## FeRh3Ga4 in P4/mmm
r2SCAN results
mean spins with what they induce (Fe): 2 μB

## RaLaFeO4 in I4mm
r2SCAN results
mean spins with what they induce (Fe): 4.74 μB

## Li2EuGeSeS3 in Cm, No. 8
r2SCAN+U results
mean spins with what they induce (Eu): 6.99 μB

## silver manganese fluoride Ag3MnF6 in P2_1/c, No. 14
r2SCAN+U results
mean spins with what they induce (Mn): 4 μB

## ZnMoF5 in C2/c
r2SCAN+U results
mean spins with what they induce (Mo): 3 μB

## TlSrLaCuO5 in P4mm
r2SCAN results
mean spins with what they induce (Cu): 0.60 μB

## calcium tantalum tungsten oxide Ca2TaWO6 in R3, No. 146
r2SCAN+U results
mean spins with what they induce (W): 3 μB

## copper manganese chloride CuMn3Cl8 in C2/m, No. 12
r2SCAN+U+rVV10 results
mean spins with what they induce (Cu): 1 μB

## francium cobalt oxide FrCoO2 in Cmcm, No. 63
r2SCAN results
mean spins with what they induce (Co): 1.85 μB

## Ti-Au-Ga compound TiAuGa in P6_3/mmc, No. 194
r2SCAN results
mean spins with what they induce (Ti): 1.06 μB

## indium vanadium selenide InVSe3 in P2_1/m, No. 11
r2SCAN results
mean spins with what they induce (V): 2 μB

## actinium chromium oxide AcCrO4 in I4_1/amd, No. 141
r2SCAN+U results
mean spins with what they induce (Cr): 1 μB